omeiite (OsAs2) (space group Pnnm), (101) surface
functional: r²SCAN+rVV10
WF: 5.03 eV

LiNi2Al (space group Fm-3m, No. 225), (331)-oriented surface
functional: DFT (r2SCAN)
WF: 3.96 eV

Ti2Mo5Bi2 (space group I4/mmm, No. 139), (001)-oriented surface
functional: rev-vdW-DF2
WF: 4.39 eV

ScPt5Si (space group P4/mmm, No. 123), (111)-oriented surface
functional: DFT (r2SCAN)
WF: 4.93 eV

LiMgPtAl (space group F-43m, No. 216), (210)-oriented surface
functional: DFT (r2SCAN)
WF: 3.68 eV

CoAl3 (space group Pnma), (210) surface, no spin
functional: DFT (r2SCAN)
WF: 4.12 eV

HfCo3B2 (space group P6/mmm, No. 191), (11-20)-oriented surface, NSP calculation
functional: DFT (r2SCAN)
WF: 4.19 eV

Cs2PdTl2 (space group I4/mmm, No. 139), (102)-oriented surface
functional: r²SCAN+rVV10
WF: 2.06 eV